Computed values

We ran r²SCAN+rVV10 on a Si atom (bonded to N and 3 C) of intact adsorbed SiMe3(NMe2) on bare W(110) (coverage 0.88 per nm²) and found that its bond length d(Si-N) is 1.83 Å, its min. Si-C bond distance is 1.86 Å, its maximum Si–C bond length is 1.88 Å and its vertical position with respect to the top non-H surface atom prior to adsorption is 3.5 Å. We ran r²SCAN+rVV10 on a Si atom (bonded to N and 3 C; one of 2 alike) of intact adsorbed SiMe3(NHSiMe3) on TaN(100) (cubic, clean, distorted) (at a coverage of 0.65/nm²) (remark: the thin slab distorts; the surface is metastable, as it has a lower form; at best metastable, as a reacted form is lower) and found that its bond length d(Si-N) is 1.80 Å, its min. Si-C bond distance is 1.86 Å, its maximum Si–C bond length is 1.87 Å and its vertical position with respect to the top non-H surface atom prior to adsorption is 2.9 Å. When a Si atom (bonded to N and 3 C) of intact adsorbed SiMe3(NMe2) on Ru(0001)-(2×2) with 0.25 ML of O in hcp sites (at a coverage of 0.99/nm²) is calculated with r²SCAN+rVV10, the bond length d(Si-N) is 1.79 Å, the min. Si-C bond distance is 1.86 Å, the maximum Si–C bond length is 1.87 Å and the vertical position with respect to the top non-H surface atom prior to adsorption is 2.6 Å. We ran r²SCAN+rVV10 on a Si atom (in C2H6NSi; bonded to N, and to 3 Rh of the surface) of reacted SiH3(NMe2) (split into C2H6NSi (on Rh) and 3 × H (on Rh)) on bare Rh(111) (coverage 1.01 per nm²) (remark: other products may be lower) and found that its bond length d(Si-N) is 1.69 Å, its minimum adsorbate–substrate bond length d(Si–Rh) is 2.26 Å, its length of the longest bond from silicon to surface rhodium is 2.30 Å and its vertical position with respect to the top non-H surface atom prior to adsorption is 1.7 Å. When the point defect Si_i in β-Si3N4 (q = +3, point group Cs) is calculated with RPBE at r²SCAN's lattice (remark: further local modes may be missing), the length of the shortest Si–N bond at the defect center is 1.770 Å. We ran r²SCAN+rVV10 on a Si atom (in C5H16NSi2; bonded to N and 2 C, and to Ru of the surface) of reacted SiMe3(NHSiMe3) (split into C5H16NSi2 (on Ru) and CH3 (on Ru)) on clean RuAl(110) slab (at a coverage of 1.00/nm²) (remark: other products may be lower) and found that its bond length d(Si-N) is 1.82 Å, its bond length d(Si-C) is 1.90 Å, its distance from adsorbate Si to the bonded surface Ru atom is 2.44 Å and its vertical position with respect to the top non-H surface atom prior to adsorption is 2.4 Å.